DFT results

Formula & System & Functional & Remark & Result \\
\hline
HCOOH(ads) → HCOO(ads) + H(ads) on chd-precovered (1.3 nm⁻²) Ru(0001) & 1.59 nm² cell, chd: 1,3-cyclohexadiene & RPBE//rev-vdW-DF2 & the search may have missed a lower arrangement of the layer & activation energy from the adsorbed reactant 0.24 eV; activation barrier for the back reaction starting from separately adsorbed products 1.20 eV \\
H₂* → 2 H* on I-precovered Mo(110) (6.2 I/nm²) & lateral cell area: 1.12 nm² & r²SCAN+rVV10//rev-vdW-DF2 & the same calculation in rev-vdW-DF2 missed its lab check on clean surfaces' barriers & activation energy from the adsorbed reactant 0.05 eV; activation barrier for the back reaction starting from separately adsorbed products 1.24 eV; E_TS relative to the gas-phase reactant -0.20 eV; change in transition-state energy from the clean surface, with both energies relative to the gas 0.25 eV \\
reaction Al(iPr-amd)Cl2* → AlCl2* + iPr-amd* on Al/Cu-terminated η2-CuAl(001) (axes b < c < a) & iPr-amd: N,N'-diisopropylacetamidinate & r²SCAN+rVV10//rev-vdW-DF2 & the same calculation in rev-vdW-DF2 missed its lab check & activation energy from the adsorbed reactant 0.30 eV; E_TS relative to the gas-phase reactant -1.52 eV \\
*CH₃N(CH₂)CH₃ → *CH₃N(CH₂)CH₂ + *H on Ni₂Al₃(101̄1) (Al-terminated) & - & optB88-vdW//rev-vdW-DF2 & the same calculation in rev-vdW-DF2 missed its lab check & activation energy from the adsorbed reactant 1.42 eV \\